Computed values

Q: What does r²SCAN+rVV10 with HSE06 band edges give for the PbZrO3(100) (Pbam)/As2S3(010) (P21/c) heterojunction?
A: The VBO (film − the substrate) is -0.19 eV and the CBO (film − the substrate) is 0.64 eV.

Task: estimate the HSE06 + spin-orbit coupling result for the AlN/In0.0625Al0.75Ga0.1875N interface, (0001) orientation, at the in-plane lattice constant of AlN (remark: this method failed a lab check: barrier for holes).
Answer: VBO (first layer − the second layer) -0.431 eV

Q: What does r²SCAN+rVV10 give for 1L-ZrSSe/1L-PtTe2 (remark: unreliable, as it has next to no gap)?
A: The interface binding energy is 14.94 meV/Å^2, the vdW gap width is 3.515 Å and the interfacial dipole shift is 0.399 eV.

Q: What does r²SCAN+rVV10 with HSE06 band edges give for P42/nmc ZrO2(001) on Pm-3m ScF3(100)?
A: The VBO (film − the substrate) is 1.71 eV and the CBO (film − the substrate) is -1.39 eV.

Q: What does r2SCAN meta-GGA give for the Pd3Mn/HfO2 interface (remark: a learned potential made the glass)?
A: The workfunction of the detached gate metal is 4.648 eV and the work per unit area to separate the interface without relaxation is 1.493 J/m^2.

Task: estimate the r²SCAN+rVV10 result for the interface between Ir(001) and zabuyelite-type Li2CO3(001).
Answer: interfacial spacing d 2.37 Å

Q: What does r²SCAN+rVV10 give for the interface between Ta(110) and TaN-ended ε-Fe2N-type Ta2N(11−21)?
A: The work of interfacial separation per unit area is 4.53 J/m^2, the W_adh (upper limit 2 × metal surface energy) is 4.53 J/m^2, the wetting angle is 54 ° and the interfacial spacing d is 2.27 Å.

Task: estimate the r2SCAN meta-GGA result for Ti3Ga deposited on InGaP2(001).
Answer: interface energy E_int -0.28 J/m^2

Task: estimate the r2SCAN meta-GGA result for Se substituting for N at the Pt(001)/GaN(0001) interface (1.42×10¹⁴ atoms/cm²) (remark: the reference site may not be converged; a lone dopant may differ; an idealized interface; this method failed its lab check on Si and Ge).
Answer: E_seg (relative to bulk GaN) -2.23 eV

Task: estimate the HSE06 hybrid DFT result for the CdGeAs2(100) (I-42d)/MgGeP2(001) (I-42d) heterojunction (remark: not checked against measurements).
Answer: VBO (film − the substrate) 0.66 eV and CBO (film − the substrate) -0.96 eV

Q: What does r²SCAN+rVV10 with HSE06 band edges give for Cmcm BaZnOS(010) on I-42d CuAlS2(101)?
A: The VBO (film − the substrate) is -1.51 eV and the CBO (film − the substrate) is -1.26 eV.

Q: What does r²SCAN+rVV10 give for the interface between Au(111) and tugarinovite-type MoO2(100)?
A: The work of interfacial separation per unit area is 0.98 J/m^2, the W_adh (upper limit 2 × metal surface energy) is 0.98 J/m^2, the wetting angle is 102 ° and the interfacial spacing d is 2.23 Å.